[ωB97M-V//r²SCAN+rVV10] α-cristobalite SiO2(101) with 4.9 single silanols per nm², reaction O-H* + Mo(PhEt)2 → O-Mo(PhEt)(PhEt·H)* (Mo(PhEt)2 = bis(ethylbenzene)molybdenum), 1.63 nm² cell (remark: r2SCAN+rVV10 missed its lab check on barriers; a lower path may exist): transition-state energy relative to the adsorbed state = 1.80 eV, TS energy relative to separated reactants = 0.69 eV
[r²SCAN+rVV10] amorphous InGaZnO4 with 6.9 OH per nm², MoOCl4 adsorbed, 1.16 nm² cell (remark: not checked against measurements; includes a rearrangement of the surface; one patch of a glass that a learned potential made; the adsorbed molecule has a nearly broken bond; the slab has a lower form): energy change on adsorption of the intact molecule (negative if bound) = -2.63 eV
[transition-state theory on rev-vdW-DF2//r²SCAN+rVV10] chlorinated monoclinic HfO2(-111), with 2.3 terminal Cl and 6.9 bridging Cl per nm², reaction Mo(PhEt)2 → Mo(PhEt)* + PhEt (Mo(PhEt)2 = bis(ethylbenzene)molybdenum), 1.31 nm² cell, gas at 10 Pa (remark: not checked against measurements; includes the strain of a crowded layer): Arrhenius-form activation energy for release of the gaseous product from the surface at 250 °C = 0.49 eV, log10 k_des (k_des in s⁻¹) for the gaseous product at 250 °C = 12.0
[transition-state theory on optB88-vdW//r²SCAN+rVV10] bare W(110), reaction [C8H17S]* + HfCl4 → Cl* + [C8H17S]HfCl3* at a full inhibitor layer of 1-octanethiol (bound by OctSH → C8H17S* + ½ H2; 6.1 per nm²), less one molecule per cell,, 1.48 nm² cell, gas at 10 Pa (remark: not checked against measurements; from a constrained structure, not a true saddle; the top may be a constrained point on the way into the layer; with estimated vibrations): common logarithm of the forward reaction rate coefficient (per second, from the adsorbed state) at 250 °C = -1.0
[rev-vdW-DF2//r²SCAN+rVV10] clean TiN (100) facet, RuO4 adsorbed on a full inhibitor layer of 1-octanethiol (bound by OctSH → C8H17S* + ½ H2; 5.6 per nm²), less one molecule per cell,, simulation cell cross-section 1.78 nm² (remark: not checked against measurements; the reference layer relaxed to a lower form): energy change on adsorption of the intact molecule (negative if bound) = -4.76 eV
[transition-state theory on optB88-vdW//r²SCAN+rVV10] amorphous TiO2 with 4.1 OH per nm², carrying the product of O-H* + Ru(acac)3 → O-Ru(acac)2* + Hacac, reaction Ru(acac)2* + H2 → RuH(acac)* + Hacac, 10 Pa gas pressure, 1.46 nm² cell (remark: not checked against measurements; one patch of a glass that a learned potential made; the precursor's own reaction is doubtful; the saddle covers only part of the step): log10(net TOF / s⁻¹) at 150 °C, without competing reactions = -13.9, log10(net TOF / s⁻¹) at 250 °C, without competing reactions = -10.6, log10(net TOF / s⁻¹) at 350 °C, without competing reactions = -8.3, log10(net TOF / s⁻¹) at 450 °C, without competing reactions = -6.7
[transition-state theory on r²SCAN+rVV10] bare Cu(111), reaction Ru(EtCp)(dmpd) → Ru(dmpd)* + EtCp* (Ru(EtCp)(dmpd) = (2,4-dimethylpentadienyl)(ethylcyclopentadienyl)ruthenium) at a full inhibitor layer of 3-hexyne (bound by hexyne → C6H9* + ½ H2; 2.7 per nm²), 1.48 nm² cell, gas at 10 Pa (remark: not checked against measurements; a surface atom is drawn up, over an unknown barrier; from a constrained structure, not a true saddle; the final products' energy is unknown; with estimated vibrations): log10(net TOF / s⁻¹) at 150 °C, without competing reactions = -36.7, log10(net TOF / s⁻¹) at 250 °C, without competing reactions = -29.9, log10(net TOF / s⁻¹) at 350 °C, without competing reactions = -25.3
[transition-state theory on r²SCAN+rVV10] bare Ru(0001), reaction HfCp(NMe2)3 → Hf(C5H5)(NMe2)2* + NMe2* (HfCp(NMe2)3 = (cyclopentadienyl)tris(dimethylamido)hafnium) at a full inhibitor layer of (dimethylamino)trimethylsilane (bound by SiMe3(NMe2) → SiC5H14N* + ½ H2; 1.9 per nm²), 1.57 nm² cell, gas at 10 Pa (remark: not checked against measurements; from a constrained structure, not a true saddle; the inhibitors move aside, over an unknown barrier; with estimated vibrations): common logarithm of the forward reaction rate coefficient (per second, from the adsorbed state) at 250 °C = -11.8
[transition-state theory on HSE06-D3(BJ)//r²SCAN+rVV10] native oxide of molybdenum, modeled as amorphous MoO3 with 4.1 OH per nm², reaction O-[C3H9Si]* + MoCl5 → O-MoCl4* + [C3H9Si]Cl at a full inhibitor layer of (dimethylamino)trimethylsilane (bound by SiMe3(NMe2) + H* → SiC3H9* + C2H7N; 2.7 per nm²), 10 Pa gas pressure, 1.46 nm² cell (remark: not checked against measurements; an unconfirmed saddle; one patch of a glass that a learned potential made; with estimated vibrations): common logarithm of the forward reaction rate coefficient (per second, from the adsorbed state) at 400 °C = -4.7
[HSE06-D3(BJ)//r²SCAN+rVV10] amorphous WO3 surface bearing 4.1 OH groups per square nanometer, a model of the native oxide on W metal, reaction O-H* + MoO2Cl2 → O-MoO2Cl* + HCl at a full inhibitor layer of 3-hexyne (bound by hexyne + H* → C6H11*; 2.7 per nm²), simulation cell cross-section 1.46 nm² (remark: not checked against measurements; one patch of a glass that a learned potential made): reaction energy from the separated reactants to the adsorbed products = 0.49 eV, reaction energy between isolated reactants and isolated products = 0.81 eV
[transition-state theory on rev-vdW-DF2//r²SCAN+rVV10] a-Al2O3 (7.2 OH/nm²), reaction [C6H6N]* + MoO2Br2 → Br* + [C6H6N]MoO2Br at a full inhibitor layer of aniline (bound by aniline + OH* → C6H6N* + H2O; 4.5 per nm²), 10 Pa gas pressure, 1.11 nm² cell (remark: not checked against measurements; from a constrained structure, not a true saddle; one patch of a glass that a learned potential made; the slab has a lower form; the top may be a constrained point on the way into the layer; with estimated vibrations): common logarithm of the forward reaction rate coefficient (per second, from the adsorbed state) at 400 °C = -0.9
[transition-state theory on rev-vdW-DF2//r²SCAN+rVV10] clean molybdenum (110) surface, reaction Si(OH)(OtBu)3 → Si(OtBu)3* + OH* (Si(OH)(OtBu)3 = tris(tert-butoxy)(hydroxy)silane) at a full inhibitor layer of aniline (bound by aniline → C6H6N* + ½ H2; 2.6 per nm²), 10 Pa gas pressure, 1.54 nm² cell (remark: not checked against measurements; an unconfirmed saddle; the inhibitors move aside, over an unknown barrier; with estimated vibrations): common logarithm of the forward reaction rate coefficient (per second, from the adsorbed state) at 250 °C = -17.6